| compound | case | method | remark | result |
|---|---|---|---|---|
| gaseous CoCp(C4H6) | name: (butadiene)(cyclopentadienyl)cobalt | ωB97M-V without VV10//ωB97X-D3(BJ) | - | dipole moment 0.84 D |
| gaseous Ta(CH3)3ClI | - | ωB97X-D3(BJ) | - | dipole moment 0.22 D |
| gaseous RhHCpBr(CO) | - | ωB97X-D3(BJ) | - | dipole moment 5.66 D |
| gaseous Hf(CH3)2F2 | - | ωB97X-D3(BJ) | - | dipole moment 1.33 D |
| gaseous Rh(Me-amd)(C2H5)I(CO)2 | Me-amd: N,N'-dimethylacetamidinate | ωB97X-D3(BJ) | a species has a lower, rearranged form | dipole moment 4.69 D |
| gaseous Zn2(C7H21N2SSi2)2(Me)2 (C7H21N2SSi2 has SMILES C[S+]([N-][Si](C)(C)C)[N-][Si](C)(C)C) | from the crystal structure (P21/c, Z = 4, primitive cell) | rev-vdW-DF2 | - | dipole moment 3.03 D; mean Zn-N bond length 2.055 Å; mean Zn-C bond length 1.972 Å |
| gaseous Al(NH2)2F | - | ωB97X-D3(BJ) | - | dipole moment 2.38 D |
| gaseous Ru(C2H5)(PH2)(CO)2 | - | ωB97X-D3(BJ) | - | dipole moment 3.02 D |
| gaseous W(OSiH3)Cl4 | - | ωB97X-D3(BJ) | - | dipole moment 3.42 D |
| gaseous W(CO)5(py) | name: pentacarbonyl(pyridine)tungsten | ωB97M-V without VV10//ωB97X-D3(BJ) | - | dipole moment 8.14 D |
| gaseous Hf(C12H24N3)2Cl2 (C12H24N3 has SMILES CC(C)N=C([N-]C(C)C)N1CCCCC1) | from the crystal with space group P-1, 2 formula units per primitive cell, hypothetical packing copied from the Ti analogue | rev-vdW-DF2 | - | dipole moment 8.23 D; mean Hf-Cl bond length 2.409 Å; mean Hf-N bond length 2.207 Å |
| gaseous W(GeH2Cl)Cl4 | - | ωB97X-D3(BJ) | - | dipole moment 2.60 D |
| gaseous GeH3NHC(CH3)3 | - | ωB97X-D3(BJ) | - | dipole moment 0.96 D |
| gaseous GeH3SiCl3 | - | ωB97X-D3(BJ) | - | dipole moment 1.50 D |
| gaseous Rh(C2H5)(MeCp)I | - | ωB97X-D3(BJ) | - | dipole moment 5.81 D |
| gaseous Cu(hfac)(cod) | cod: 1,5-cyclooctadiene, hfac: hexafluoroacetylacetonate | ωB97X-D3(BJ) | - | dipole moment 5.46 D |
| gaseous Sc(NH2)3 | - | ωB97X-D3(BJ) | - | dipole moment 0.00 D |
| gaseous NbH(SiHCl2)Cp(CO)3 | - | ωB97X-D3(BJ) | - | dipole moment 5.23 D |
| gaseous MgCp(CF3) | name: (cyclopentadienyl)(trifluoromethyl)magnesium | ωB97M-V without VV10//ωB97X-D3(BJ) | - | dipole moment 4.15 D |
| gaseous Mo(SiClF2)Cp2Cl | - | ωB97X-D3(BJ) | - | dipole moment 7.47 D |
| gaseous Ga(iPr-guan)2H | from the crystal with space group P21/c, 4 formula units per primitive cell, hypothetical packing copied from the Al analogue | rev-vdW-DF2 | - | dipole moment 2.34 D; mean Ga-N bond length 2.087 Å |
| gaseous triplet RuH(PH2)(tmm)(CO)2 | tmm: trimethylenemethane | ωB97X-D3(BJ) | a species has a lower, rearranged form; a species is a high-lying triplet, not what would really form | dipole moment 1.56 D |
| gaseous triplet CuH(OH)I | - | ωB97X-D3(BJ) | a species has a lower, rearranged form; a species is a high-lying triplet, not what would really form | dipole moment 1.56 D |
| gaseous Ir(CH3)3F3 | - | ωB97X-D3(BJ) | - | dipole moment 3.97 D |